{"formula": "OH-terminated amorphous SiO2 (4.1 OH nm⁻²)", "case": "reaction O-H* + O-Pd(acac)* → (O)2Pd* + Hacac (later ligand exchange; following O-H* + Pd(acac)2 → O-Pd(acac)* + Hacac; the grafted Pd is bonded to one O and one OH of the surface), 1.45 nm² cell", "xc": "r2SCAN+rVV10", "remark": "one patch of a glass that a learned potential made; charges from the smooth valence density", "net Bader charge of the reacting H at the TS [e]": 0.68, "net Bader charge of the reacting Pd at the TS [e]": 0.95}